First-principles data

Q: What does DFT-LDA give for a (0 0 1) slab of TaFeP (Pnma, #62) (d_slab = 13.7 Å) (remark: doubtful)?
A: The theoretical band gap is 0.0 eV.

Task: estimate the GGA-PBEsol result for the (111) surface of LiGa3 (Pm-3m) (7.0 Å film) (remark: doubtful).
Answer: density of states within about 0.2 eV of the Fermi level 0.366 states/eV per atom

Q: What does r²SCAN give for chlorine on the carbon site in Hf3CN2 (C2/m, #12) (sublattice concentration 1/5)?
A: The density of states within about 0.4 eV of the Fermi level is 0.274 states/eV per atom.

Task: estimate the GGA-PBE result for a (1 0 0) slab of In6Al (C2/m, #12) (d_slab = 17.5 Å).
Answer: work function 3.9 eV

Task: estimate the MACE-MPA-0 (machine-learned potential) result for Ti3Pt2NiGe3 (I-4m2, #119).
Answer: volume 17 Å³/atom

Q: What does DFT-LDA give for a (1 0 0) slab of PdAu (P4/nmm, #129) (d_slab = 4.3 Å)?
A: The density of states within about 0.2 eV of the Fermi level is 1.084 states/eV per atom.

Q: What does GGA-PBE give for a (1 1 0) slab of cubic ZrN (d_slab = 9.8 Å)?
A: The mean distance to the nearest neighbour is 2.217 Å, the distance between the film's outermost nuclei is 7.952 Å and the shortest distance between two atoms is 2.177 Å.

Q: What does PBEsol+D3(BJ) give for the (100) surface of AgInCuSn (Pmn21) (6.2 Å film) (remark: doubtful: it includes the strain energy of another functional's geometry)?
A: The surface energy is 1.2 J/m2.

Q: What does GGA-PBE give for a (110)-cut slab of Ni2HgSi (approximately 8 Å thick, indexed in the ordered unit cell, with In on the outermost Hg sites)?
A: The mean distance to the nearest neighbour is 2.440 Å, the height between the outermost atoms is 6.987 Å and the distance from a replaced site to the nearest atom of the rest of the film is 2.959 Å.

Q: What does GGA-PBE give for C substituting for N (next to 5 Hf and 1 Zr) in Hf3ZrN4 (I4/mmm) (6.25% C)?
A: The density of states within about 0.4 eV of the Fermi level is 0.296 states/eV per atom.

Q: What does GGA-PBEsol give for the (110) surface of WMoGeSi3 (P4mm) (9.1 Å film)?
A: The work function is 4.4 eV.

Task: estimate the GGA-PBEsol result for BaAgBi (P6_3/mmc, #194).
Answer: theoretical gap between filled and empty levels 0.000 eV

Q: What does PBE+D3(BJ) give for ordered WS1.5Se0.5 (P3m1, #156)?
A: The lattice constant a is 3.184 Å and the lattice constant c is 24.58 Å.

Task: estimate the r²SCAN result for the (0001) surface of Cu2HfP2 (P-3m1) (6.1 Å film) (remark: doubtful: it includes the strain energy of another functional's geometry).
Answer: surface energy 0.7 J/m2

Q: What does GGA-PBE give for a (0 1 0) slab of ordered Ta0.5Nb0.5As0.5P0.5 (Imm2, #44) (d_slab = 6.8 Å)?
A: The work function is 4.7 eV.

Q: What does DFT-LDA give for a 2D sheet of Hf2TiS6 (C2/m, #12) (2-layer slab)?
A: The cleavage energy is 0.3 J/m2.

Q: What does PBEsol+D3(BJ) give for BiSb3Se3Te3 (Cm, #8)?
A: The theoretical smallest direct gap is 0.158 eV.

Q: What does PET-OMat-S (machine-learned potential) give for a (0 1 0) slab of W2MoGeSi5 (Cm, #8) (d_slab = 9.2 Å)?
A: The surface energy is 1.9 J/m2.

Q: What does PET-OMat-S+D3(BJ) (machine-learned potential) give for neutral antisite silicon on the carbon sublattice (site 2 of 2) in Si6GeC5 (P31m, #157) (36-atom supercell, referenced to the pure elements)?
A: The formation energy is 1.9 eV.

Task: estimate the GGA-PBE result for a (1 0 0) slab of MgSiO3 (C2/m, #12) (d_slab = 20.8 Å).
Answer: mean distance to the nearest neighbour 1.786 Å, distance between the film's outermost nuclei 19.73 Å and shortest distance between two atoms 1.630 Å

Q: What does GGA-PBE give for WMoS2O2 (Cmmm) (remark: doubtful: it includes the strain energy of another functional's geometry)?
A: The energy of mixing from WMoO4 and WMoS4 in the Cmmm structure is 131.4 meV/atom.

Q: What does r²SCAN give for neutral antisite tantalum on the aluminum sublattice in alumotantite (AlTaO4) (48-atom supercell, referenced to the pure elements) (remark: doubtful)?
A: The formation energy is 3.8 eV.

Task: estimate the rev-vdW-DF2 result for the (100) surface of Hf5ZrN6 (C2/m) (20.3 Å film) (remark: doubtful: it includes the strain energy of another functional's geometry).
Answer: surface energy 1.9 J/m2

Task: estimate the GGA-PBEsol result for a neutral fluorine interstitial defect in Ba2ZrSnO6 (P4/mmm, #123) (30-atom supercell).
Answer: net spin moment of the cell 1 μB and largest spin moment on one atom 0.442 μB